ωB97M-V/SMD//B3LYP-D4 gives the aqueous cleavage of the Si-N bond of Si(NH2)3-NH2 (a cluster model of silicon nitride) by H2O2 (keeping its O-O bond) (3 further explicit waters, etchant at 1 mol/L, associative path) (remark: this method missed its lab check) a complexation free energy at 25 °C (reactant complex minus separated reactants) of 9.8 kJ/mol, a Gibbs free energy of the first transition state (Si-O bond formation) relative to the separated reactants at 25 °C of 51.0 kJ/mol, a ΔGIM relative to the sum of the isolated reactants (adduct intermediate, T = 25 °C) of -6.2 kJ/mol, a ΔG_TS2 relative to the free reactants (Si-N breaking, T = 25 °C) of 6.9 kJ/mol and a Gibbs free energy of the product complex relative to the separated reactants at 25 °C of -53.0 kJ/mol.
PBEsol on HSE06 geometries gives the tin–zinc complex (Sn_In–Zn_Ga) in InGaZnO₄ (space group P2/m) (Ga and Zn ordered in rows, charge +1, spin 1/2, on the In site with 6 O at a mean 2.19 Å, about Cs symmetry, nucleus: Sn with 6 O at 2.07 to 2.11 Å, part of the defect, 5.81 Å from the atom with the most spin) (remark: not a gapped ground state in this method) a site spin magnetisation (Voronoi-cell integration) of 0.000 electrons.
rev-vdW-DF2 on r²SCAN+rVV10 geometries predicts that the reaction Si-C + H2O → Si-OH + H-C of one molecule with one Si-C bond in amorphous SiCN:H dielectric whose H atomic fraction is 39% (represented by Si₃₆N₂₂C₂₈H₅₄) (at one 1.9 Å bond picked as typical, with the attacked Si bonded to 1 N and 3 C, and the leaving C to 1 H and 3 Si at angles of 104°, 110° and 121° to the bond) (remark: the same calculation in r2SCAN+rVV10 missed its lab check on reaction energies; the glass is a bond-switching model) has an overall reaction energy from the free gas molecule and guest-free glass to the product (negative if downhill) of 1.11 eV.
scalar-relativistic LDA gives the manganese–palladium neutral-atom pair in isolation (lowest electronic state found, relative to the separate atoms) (remark: not checked against measurements) an interaction potential at an internuclear distance of 0.25 Å of 11626.1 eV, an interaction potential at an internuclear distance of 0.3 Å of 7470.1 eV, an interaction potential at an internuclear distance of 0.35 Å of 5014.0 eV, an interaction potential at an internuclear distance of 0.4 Å of 3488.7 eV, an interaction potential at an internuclear distance of 0.45 Å of 2496.6 eV and an interaction potential at an internuclear distance of 0.5 Å of 1836.5 eV.
transition-state theory on ωB97M-V//r²SCAN+rVV10 predicts that the reaction Mo(CO)6 → Mo(CO)5* + CO at a full inhibitor layer of acetylacetone (enol) (bound by Hacac + OH* → C5H7O2* + H2O; 3.6 per nm²) on amorphous Al₂O₃ with 7.2×10¹⁴ OH/cm² (1.11 nm² cell, gas at 10 Pa) (remark: not checked against measurements; a surface atom is drawn up, over an unknown barrier; an unconfirmed saddle; one patch of a glass that a learned potential made; the slab has a lower form; with estimated vibrations) has a log10 of the net rate per site in s⁻¹ at 150 °C, for this reaction in the absence of competing ones of -17.1, a log10 of the net rate per site in s⁻¹ at 250 °C, for this reaction in the absence of competing ones of -13.7 and a log10 of the net rate per site in s⁻¹ at 350 °C, for this reaction in the absence of competing ones of -11.4.
vdW-DF2 gives benzotriazole adsorbed on bare Rh(111) (coverage 1.01 per nm², intact) (remark: the same calculation in r2SCAN+rVV10 missed its lab check) an adsorption energy (negative if bound) of -0.46 eV.
GGA-PBEsol predicts that In-doped anatase TiO₂ with 2 In on the Ti sublattice and 2 Li at interstitial sites per 8 f.u. (lowest arrangement found, stress-free, space group P1, the ideal anatase cell's axes a ≤ b) (remark: the same calculation in PBEsol on the r2SCAN+rVV10 structure missed its lab check) has an ε∞ along a of 5.55, a b-axis optical permittivity of 5.39 and an optical dielectric constant along the c axis of 5.29.
r²SCAN gives monoclinic (P21/c) HfO2 with Ba on 3.12% of the cation sites and compensating vacancies on 1.56% of the O sites (clamped to the polar phase's (001) plane at +2% biaxial strain, in its own lowest orientation, one quasi-random Hf31BaO63 cell) (remark: not checked against measurements) a shortest cell edge in the pseudocubic setting of 5.134 angstrom, a pseudocubic lattice parameter bpc, with apc ≤ bpc ≤ cpc of 5.142 angstrom and a long-axis lattice parameter of the pseudocubic cell of 5.375 angstrom.
r²SCAN-D4//ωB97X-D3(BJ) gives the gas-phase dissociative ionization e⁻ + ZrCl2(OEt) → ZrCl2 + OEt⁺ (rearranged) + 2 e⁻ (remark: not checked against measurements) a thermodynamic energy threshold E_thr at 0 K of 11.53 eV.
HSE06 (relaxed in HSE06) predicts that interstitial chlorine in amorphous Ga₂O₃ (Fermi level at the conduction band minimum, against ½Cl2) (remark: a learned potential made the glass; not checked against measurements) has a σ of the defect formation energy E^f over all sampled sites for q = -1 of 0.31 eV.
r²SCAN predicts that an O atom (bonded to 2 In and 2 Ga; 2.57 Å from the defect) at an O vacancy (charge 0; the missing O was bonded to 3 In and 1 Ga; nearest metals In at 1.3 Å, Ga at 2.0 Å, In at 2.4 Å, In at 2.5 Å and Zn at 3.1 Å) in amorphous In-Ga-Zn oxide (In:Ga:Zn = 1:2:1) (remark: not checked against measurements; a learned potential made the glass; with the core hole its sign may differ) has an initial-state O 1s core-level shift (CLS) from the mean O binding energy in the defect-free film of 1.05 eV and a defect-induced initial-state shift in the O 1s binding energy of the same atom of 0.37 eV.
HSE predicts that a tungsten dopant on a titanium site in anatase TiO₂ (space group I4₁/amd) has a nearest-neighbor W-O distance (charge state +2) of 1.88 angstrom, an off-center displacement of W (charge state +2) of 0.00 angstrom, a nearest-neighbor W-O distance (charge state +1) of 1.93 angstrom and an off-center displacement of W (charge state +1) of 0.01 angstrom.
TASK gives near-interface oxygen vacancy in a-SiO₂/a-InGaZnO₄, structural model 2 (6.4 Å into the amorphous InGaZnO4 from interface 2, at a site bonded to 2 Ga + 1 In + 1 Zn) (remark: one site in one model; one charge is only metastable; the glass itself may hold the carrier; includes a wider rearrangement of the stack; not converged with the cell's size; a lower structure may be missing; the same calculation in HSE06 missed its lab check) an ε(+2/0) − E_VBM, a-InGaZnO₄ of 2.60 eV.
PBEsol on rescaled r²SCAN geometries gives a free-standing 2.38 nm thick (0001) film of Os (space group P6₃/mmc) (11 atomic layers, 300 K, current along [1-100]) (remark: not checked against measurements) a ballistic conductance per unit width of 38.4 G₀/nm, a ballistic conductance per unit area of 1.26 ×10¹⁵ S/m², an area-normalized ballistic conductance relative to bulk of 1.11 and a σ/σ_bulk (same constant τ) of 0.988.
ωB97M-V//ωB97X-D3(BJ) predicts that the gas-phase dissociation MoCp2Cl2 → MoCp2Cl + Cl (remark: not checked against measurements) has a bond dissociation energy at 0 K of 2.82 eV.
r²SCAN-D4//ωB97X-D3(BJ) gives the removal of one fluorine atom from an isolated IrH₂F molecule to leave IrH₂ (remark: not checked against measurements) a bond dissociation energy at 0 K of 4.17 eV.
rev-vdW-DF2//r²SCAN+rVV10 gives the reaction [C5H7O2]* + Hf(MeCp)2Me(OMe) → Me* + [C5H7O2]Hf(MeCp)2(OMe)* (Hf(MeCp)2Me(OMe) = methoxo(methyl)bis(methylcyclopentadienyl)hafnium) at a full inhibitor layer of acetylacetone (enol) (bound by Hacac + OH* → C5H7O2* + H2O; 3.3 per nm²), less one molecule per cell, on amorphous HfO₂ with 6.7×10¹⁴ OH/cm² (1.19 nm² cell) (remark: not checked against measurements; one patch of a glass that a learned potential made) a saddle-point energy relative to the isolated reactants of 1.71 eV and an activation barrier relative to the adsorbed state of 2.46 eV.
r²SCAN-D4//PBE0-D3(BJ) gives the gas-phase reaction Y(iBu)3 → YH(iBu)2 + Me2C=CH2 (remark: not checked against measurements) an enthalpy of reaction at 298 K of 101.8 kJ/mol.
r²SCAN+rVV10 gives N₂O on the (0001) surface of θ-TaN with a full NH layer in the positions of the next N (coverage 1.12 per nm², intact) (remark: not checked against measurements; an idealized termination; at best metastable, as a reacted form is lower in r2SCAN+rVV10) an adsorption energy (negative if bound) of -0.19 eV.
rev-vdW-DF2 predicts that CH2CCC adsorbed on Ru(10-15) (remark: this method missed its lab check) has a ΔEf [CH₄(g)/H₂(g) reference] of 3.91 eV.
PBEsol on r²SCAN+rVV10 geometries predicts that a rutile cell of 8 TiO₂ formula units in which 2 Ga and 1 Mo occupy Ti sites (lowest arrangement found, stress-free, space group Imm2, the ideal rutile cell's axes a ≤ b) (remark: this method missed its lab check) has an ε∞ along a of 6.38, a b-axis optical permittivity of 6.38 and an optical dielectric constant along the c axis of 7.19.
r²SCAN ΔSCF gives an O atom (neighbours Ga at 1.90 Å (which has 3 O), Zn at 2.00 Å (4 O), Zn at 2.00 Å (4 O), Zn at 2.03 Å (4 O); 2.86 Å from the defect) at an O vacancy holding one H (charge -1; as H on metal; the missing O was bonded to 1 Ga and 2 Zn; nearest metals Zn at 1.8 Å, Zn at 2.1 Å, Zn at 2.7 Å, Zn at 2.7 Å and Ga at 2.9 Å) in a-GaZnO (Ga:Zn = 1:5) (remark: not checked against measurements; a learned potential made the glass; metals trap two of the electrons, and in HSE06 such forms are almost never as stable as charge +1; without the cell's charged background, about 0.2 eV higher per unit of positive charge) a XPS chemical shift ΔEb of the O 1s level relative to its mean in the defect-free film of 0.03 eV.
PBE0-D3(BJ)//ωB97X-D3(BJ) gives the product complex of the gas-phase reaction NH3 + Si(OCH3)(OSiH3)3 → Si(OH)(OSiH3)3 + CH3NH2 (singlet; second reactant: a molecular model of a methoxy group; surface modeled: silica) (remark: not checked against measurements) a H(298 K) − ΣH(free reactants, 298 K) of -57.1 kJ/mol.
ωB97M-V//ωB97X-D3(BJ) gives the gas-phase dissociative ionization e⁻ + FeCpH(CO)2 → FeCpH(CO) + CO⁺ + 2 e⁻ (remark: not checked against measurements; the double hybrid and the other functionals disagree) a thermodynamic energy threshold E_thr at 0 K of 15.69 eV.
HSE06 on r²SCAN geometries predicts that an In atom (bonded to 5 O; 3.82 Å from the defect) at an O vacancy (charge 0; the missing O was bonded to 4 Zn; nearest metals Zn at 1.5 Å, Zn at 1.8 Å, Zn at 1.9 Å, Zn at 2.8 Å and Zn at 3.3 Å) in amorphous phase of In-Ga-Zn-O with 1:1:4 cation stoichiometry (remark: such values missed their lab check, which had only other elements; a learned potential made the glass) has a ¹¹⁵In quadrupole coupling C_Q (eQV_zz/h) of 259 MHz.
r²SCAN+rVV10 predicts that the reaction MoOCl4 → MoOCl3* + Cl* at a full inhibitor layer of trimethoxy(propyl)silane (bound by Si(nPr)(OMe)3 → SiC5H13O2* + CH2O* + ½ H2; 2.0 per nm²), less one molecule per cell, on clean W(110) (1.48 nm² cell) (remark: an unconfirmed saddle; other bonds change too; the reference layer relaxed to a lower form) has a Mo–Cl distance of the forming or breaking bond in the activated complex of 2.81 angstrom, a Mo–W distance of the forming or breaking bond in the activated complex of 2.69 angstrom and a Cl–W distance of the forming or breaking bond in the activated complex of 2.75 angstrom.
r²SCAN + one-dimensional multiphonon theory with HSE06 coupling predicts that a gallium vacancy defect in GaAs (net spin 3 μB at charge 0 and 2 μB at charge -1) (remark: the spin is unsure; the carrier changes its orbital on the way; from an extrapolated curve; near or past the s-wave limit, so it only shows fast capture; such values missed their lab check badly, and real capture can be far faster) has a hole capture cross-section σp at 300 K via direct multiphonon emission, defect charge q = -1 before capture of 4.8e-14 cm².
GGA-PBEsol predicts that (Al, Nb) co-doped monoclinic Hf₀.₅Zr₀.₅O₂ (P21/c) with 12.5% Al and 12.5% Nb on the cation sites (stress-free, one quasi-random Hf12Zr12Al4Nb4O64 cell) (remark: not checked against measurements) has a direction-averaged optical permittivity of 5.21.
RPBE gives interstitially dissolved B at the [1-10] symmetric tilt Σ3 (111) grain boundary in CsCl-type RhAl (one solute atom per 0.61 nm²) (remark: not checked against measurements) a lowest segregation energy relative to an interstitial site in bulk RhAl (negative = favored) of -3.02 eV.
r²SCAN ΔSCF on HSE06 geometries gives a C atom (bonded to 1 H at 1.08 Å and 3 Si at 1.86 to 1.88 Å; bonded to the added H; 3.9 Å into the 4H-SiC from the interface at the Si face (0001) of 4H-SiC) (the lower in binding energy of 2 such) at a Si vacancy with added 4 H (charge 0; 3.2 Å into the 4H-SiC from the interface at the Si face (0001) of 4H-SiC) in a stack of SiO₂/4H-SiC structure with polar interfaces (remark: atoms' shifts narrowly missed their lab check; one small model of the interface) a defect-induced shift in the C 1s binding energy of the same atom of 0.05 eV.
harmonic transition-state theory on optB88-vdW//rev-vdW-DF2 gives the reaction chain-C6* → 2 CCC* on Mo(110) (chain-C6: a chain of bare carbon atoms) (remark: the same calculation in rev-vdW-DF2 missed its lab check on barriers) a log10 of the forward rate constant in s⁻¹ at 200 °C of 0.2, a log10 of the forward rate constant in s⁻¹ at 300 °C of 2.5, a log10 of the forward rate constant in s⁻¹ at 400 °C of 4.2 and a log10 of the reverse reaction rate per site in s⁻¹ at unit coverages and 300 °C of 0.3.
CCSD(T)//ωB97X-D3(BJ) predicts that the gas-phase dissociative electron attachment e⁻ + Si(OMe)(OEt) → Si(OMe)⁻ + OEt (remark: not checked against measurements; a structure keeps a stray imaginary mode) has a thermodynamic energy threshold E_thr at 0 K of 4.35 eV.